DFT results

r2SCAN run on Ca36SnN12Te17 (C2) finished: shear modulus μ = 31 GPa, Young's modulus = 78 GPa
r2SCAN run on SnHfPtSr₃O₉ (P2₁/c) finished: overpotential for the oxygen evolution reaction (OER) = 0.31 V, Gibbs free energy change for converting adsorbed OH to adsorbed O = 1.54 eV, ΔG_OH* = 0.61 eV, absolute deviation of the OH* → O* reaction free energy from 1.6 eV = 0.06 eV
r2SCAN run on LaMn2Ni3 (Cmmm), (041) surface finished: surface energy = 1.56 J m-2
r2SCAN run on ilmenite CdTiO3 (R-3) finished: net magnetization = 0.00 μB per atom